Computed values

Ag1 Cu3 Sr4 (space group Pmm2), +1% uniaxial strain along [100] by vdW-DF → density of states within about 0.2 eV of the Fermi energy 0.545 states/eV per atom
SbAlBP3 (space group Imm2) by DFT-PBEsol → density of states within about 0.2 eV of the Fermi energy 0.222 states/eV per atom
Ni1 V2 (space group I4/mcm) by DFT-r2SCAN → density of states within about 0.2 eV of the Fermi energy 1.043 states/eV per atom
TiPtNi2Si4 (space group Pm), -1% uniaxial strain along [001] by DFT-PBEsol → density of states within about 0.2 eV of the Fermi energy 0.572 states/eV per atom